First-principles data

Ba2ZnSi2O7 in C2/c, H substituting for O (site 4 of 4), 1 in 14; HSE06; computed widest gap near the Fermi level: 3.824 eV; computed gap between filled and empty levels: 1.602 eV; net spin moment of the cell: 1 μB; largest spin moment on one atom: 0.109 μB
A15 molybdenum, (001) slab, 3.1 Å thick layer; PBEsol; density of states within about 0.2 eV of the Fermi level: 1.097 states/eV per atom
IPdTe in P4₂/mmc, no. 131, (001) slab, 8.4 Å thick layer; rMS-RPBEl; density of states within about 0.2 eV of the Fermi level: 0.560 states/eV per atom
MoNb₂TaW₂ in Cmmm, no. 65; r²SCAN; density of states within about 0.2 eV of the Fermi level: 0.693 states/eV per atom
Bi₂STe₂ in C2/m, no. 12; rev-vdW-DF2; bulk modulus: 32 GPa
FeSi-type AlPt, Ni-for-Pt substitution, site fraction 1/32; HSE06 (remark: doubtful); density of states within about 0.4 eV of the Fermi level: 0.161 states/eV per atom
AlY₂Zn₂ in P4/mbm, no. 127; WC; density of states within about 0.2 eV of the Fermi level: 0.889 states/eV per atom
AsAuO₃ in C2/m, no. 12, (100) slab, 7.3 Å thick layer; r²SCAN; mean distance to the nearest neighbour: 1.846 Å; distance between the film's outermost nuclei: 6.375 Å; shortest distance between two atoms: 1.684 Å
Hf₃NiPdSi₃ in Amm2, no. 38, neutral antisite Si on the Pd sublattice, 48 atoms per supercell, pure elements as reference; PBEsol; formation energy: 1.15 eV
EuIrSn₂ in Cmcm, no. 63, (010) slab, 11.0 Å thick layer; HSE06; work function: 2.91 eV
Co₄InO₈ in F4̄3m, no. 216, Rh-for-Co substitution, site fraction 1/8; r²SCAN; lattice constant a: 8.216 Å; mean distance from the doped site to its 6 nearest neighbours: 2.020 Å; change in volume per atom: 2.466 %
UNi2In in Fm-3m; HSE12; density of states within about 0.2 eV of the Fermi level: 0.722 states/eV per atom; mean Fermi velocity: 3.631 10⁵ m/s
MoNb₂W in P4/mmm, no. 123; r²SCAN; density of states within about 0.4 eV of the Fermi level: 0.656 states/eV per atom
Co₅Mn in P4/mmm, no. 123, (101) slab, 11.9 Å thick layer; HSE06; computed band gap: 0.00 eV
Pd5AuAl6 in P2/m, (001) surface, 13.0 Å film; HSEsol; computed band gap: 0.00 eV
CuPSr in P6̄m2, no. 187, (112̄0) slab, 14.1 Å thick layer; PBEsol; work function: 3.10 eV